{"formula": "ZrNbTe4", "sg": "No. 12", "case": "ultrathin sheet, 2-layer", "xc": "HSEsol", "calculated band gap [eV]": 0.00}
{"formula": "RaSr3S4", "sg": "No. 65", "case": "point defect Va(Ra)[0], 32-atom supercell, elemental reference states", "xc": "DFT (r2SCAN)", "E_form [eV]": 7.51}
{"formula": "CoNi5Zn6", "sg": "No. 65", "case": "(0 1 0) surface, thickness t = 11.6 Å", "xc": "DFT (r2SCAN)", "avg. NN distance rNN [Å]": 2.449, "slab thickness between the outermost nuclei [Å]": 10.23, "min. internuclear distance [Å]": 2.407}
{"formula": "Ca2Al2O5", "sg": "No. 46", "case": "point defect Y(Ca), 1 of 8 replaced", "xc": "DFT (PBEsol)", "total magnetization of the cell [μB]": 1}
{"formula": "La2Ni2GeSi", "sg": "No. 187", "xc": "DFT (r2SCAN)", "calculated band gap [eV]": 0.00}
{"formula": "CdZn4S2Se3", "sg": "No. 44", "case": "point defect F(S) (next to 4 Zn), 1 of 6 replaced", "xc": "PBE0", "calculated largest energy gap near the Fermi level [eV]": 1.016, "calculated HOMO-LUMO energy gap ΔEHL [eV]": 0.993, "total magnetization of the cell [μB]": 1, "max. atomic spin moment ms [μB]": 0.103}
{"formula": "Ti3InN", "sg": "No. 12", "case": "point defect Pb(In), 1 of 6 replaced", "xc": "DFT (PBEsol)", "average DOS within approximately ±0.4 eV of the Fermi level [states/eV per atom]": 0.686}
{"formula": "chalcopyrite CdGeAs2", "xc": "hybrid DFT (HSE06)", "calculated largest energy gap near the Fermi level [eV]": 0.527, "calculated HOMO-LUMO energy gap ΔEHL [eV]": 0.527, "observed": "band gap 0.54 eV (chalcopyrite)"}